Calculated properties

monoclinic HfO₂ (No. 14), Oᵢ-Oᵢ associate, charge -2, C1 symmetry, atom: the other of the defect's two O, with 1 O and 4 Hf as neighbours by r²SCAN => largest eigenvalue of the on-site force-constant matrix (all other atoms held fixed) 31.2 eV/Å², on-site force constant along the intermediate principal axis (all other atoms fixed) 20.8 eV/Å², on-site force constant along the softest direction (all other atoms fixed) 8.18 eV/Å²